Computed values

Crystal & Space group & Method & Result \\
\hline
CaPbHf$_2$O$_6$ & Pmm2, #25 & GGA-PBEsol & maximum zone-centre vibrational frequency of the computational cell 786.9 cm-1 \\
Al$_2$B$_2$PN$_3$ & Fmm2, #42 & PET-OMat-S (machine-learned potential) & maximum zone-centre vibrational frequency of the computational cell 852.2 cm-1 \\
TaPb$_2$SiGe$_4$ & P$\bar{4}$2m, #111 & GGA-PBE & maximum zone-centre vibrational frequency of the computational cell 335.1 cm-1; G$_{VRH}$ 13.50 GPa; isotropic Young's modulus in the Voigt–Reuss–Hill (VRH) scheme 37.18 GPa \\
LaGdPt$_2$Bi$_2$ & P$\bar{4}$m2, #115 & r²SCAN & maximum zone-centre vibrational frequency of the computational cell 150.3 cm-1; largest atomic spin magnetic moment 7.048 μB; mixing energy relative to GdPtBi and LaPtBi in the F$\bar{4}$3m structure 7.174 meV per atom \\
ilmenite-type LiTaO3 & R-3 & GGA-PBEsol & maximum zone-centre vibrational frequency of the computational cell 776.5 cm-1 \\
Li$_2$BrCl & P4/mmm, #123 & GGA-PBEsol & maximum zone-centre vibrational frequency of the computational cell 282.5 cm-1; mixing energy relative to LiBr and LiCl in the Fm$\bar{3}$m structure 15.36 meV per atom \\
Pb$_2$Si$_2$Ge$_3$C & Fmm2, #42 & PET-OMat-S (machine-learned potential) & maximum zone-centre vibrational frequency of the computational cell 767.3 cm-1 \\
Mg$_2$SiGeO$_6$ & Cm, #8 & rigid-ion Morse (force field) & maximum zone-centre vibrational frequency of the computational cell 944.9 cm-1; mixing energy relative to MgGeO$_3$ and MgSiO$_3$ in the C2/m structure 17.21 meV per atom \\
In3SbAs2 & Cmc21 & r²SCAN & maximum zone-centre vibrational frequency of the computational cell 216.1 cm-1 \\
Mg2TiGeO6 & R3 & r²SCAN & maximum zone-centre vibrational frequency of the computational cell 711.2 cm-1 \\
La$_2$Y$_2$Sc$_3$AlO$_{12}$ & P$\bar{4}$, #81 & MACE-MPA-0+D3(BJ) (machine-learned potential) & maximum zone-centre vibrational frequency of the computational cell 811.8 cm-1 \\
zinc-blende SiSn & - & GGA-PBE & maximum zone-centre vibrational frequency of the computational cell 334.2 cm-1 \\
CaMg2AsN & C2/m & r²SCAN & maximum zone-centre vibrational frequency of the computational cell 577.3 cm-1 \\
GaP & - & GFN1-xTB (tight binding) & maximum zone-centre vibrational frequency of the computational cell 314.7 cm-1 \\
T2-phase NaNbO$_3$ & - & GGA-PBE & maximum zone-centre vibrational frequency of the computational cell 855.6 cm-1 \\
SnSi$_3$ & P$\bar{4}$m2, #115 & SevenNet-0 (machine-learned potential) & maximum zone-centre vibrational frequency of the computational cell 412.8 cm-1; mixing energy relative to Si and Sn in the Fd$\bar{3}$m structure 104.2 meV per atom \\
HfZrTi$_2$O$_8$ & Pm, #6 & GGA-PBEsol & maximum zone-centre vibrational frequency of the computational cell 722.6 cm-1 \\
Ca$_4$SiI$_2$Br$_2$ & P$\bar{4}$2m, #111 & GGA-PBE & maximum zone-centre vibrational frequency of the computational cell 230.9 cm-1 \\
CdHgTe$_2$ & P$\bar{4}$m2, #115 & PET-OMAD-S (machine-learned potential) & maximum zone-centre vibrational frequency of the computational cell 146.1 cm-1; mixing energy relative to HgTe and CdTe in the F$\bar{4}$3m structure 3.392 meV per atom \\
SnSiO$_4$ & Cmmm, #65 & SevenNet-l3i5 (machine-learned potential) & maximum zone-centre vibrational frequency of the computational cell 800.2 cm-1 \\
BaPbTi$_2$O$_6$ & Imm2, #44 & GGA-PBE & maximum zone-centre vibrational frequency of the computational cell 767.3 cm-1 \\
SrCaTiMnO$_6$ & Pmmm, #47 & GGA-PBEsol & maximum zone-centre vibrational frequency of the computational cell 809.0 cm-1; largest atomic spin magnetic moment 2.564 μB \\
Sn3PbS4 & Pm-3m & SevenNet-l3i5 (machine-learned potential) & maximum zone-centre vibrational frequency of the computational cell 123.7 cm-1 \\
SrCaVTaO$_6$ & Pmmm, #47 & PET-OMat-S (machine-learned potential) & maximum zone-centre vibrational frequency of the computational cell 815.8 cm-1 \\
MoO$_3$ & P4/nmm, #129 & PET-OMAD-S (machine-learned potential) & maximum zone-centre vibrational frequency of the computational cell 978.3 cm-1 \\
rock-salt GeSe & - & DFT-LDA & maximum zone-centre vibrational frequency of the computational cell 116.1 cm-1 \\
Li2ClF & P4/mmm & r²SCAN & maximum zone-centre vibrational frequency of the computational cell 513.1 cm-1 \\
Si7Ge & Cm & PET-OMat-S (machine-learned potential) & maximum zone-centre vibrational frequency of the computational cell 495.5 cm-1; mixing energy relative to Ge and Si in the P63/mmc structure 8.747 meV per atom \\
Cd$_2$TeSe & P$\bar{4}$m2, #115 & bond-order (force field) & maximum zone-centre vibrational frequency of the computational cell 218.4 cm-1; mixing energy relative to CdTe and CdSe in the F$\bar{4}$3m structure 8.488 meV per atom \\
BiTaO$_4$ & Cmmm, #65 & GGA-PBE & maximum zone-centre vibrational frequency of the computational cell 741.3 cm-1 \\
MgSnP$_2$ & I$\bar{4}$2d, #122 & PBE+D3 & maximum zone-centre vibrational frequency of the computational cell 368.7 cm-1 \\
zinc-blende SiGe & F-43m & GGA-PBEsol & maximum zone-centre vibrational frequency of the computational cell 409.5 cm-1 \\